## α-cristobalite SiO2(101) with 4.9 single silanols per nm², band of the bend of OH bonded to Si (mixed with the Si-O stretch of OH bonded to Si; motion of the slab's own bonds; the lower in wavenumber of 2 such; one mode per cell) at the reacting site after the step O-HfBr3* + H2O → O-HfBr2(OH)* + HBr (earlier: HfBr4 binds at O-H and loses Br as HBr), 1.6 nm² cell
rev-vdW-DF2 results
remark: such values missed their lab check in r2SCAN+rVV10; the product may have lower forms
harmonic frequency: 871 cm^-1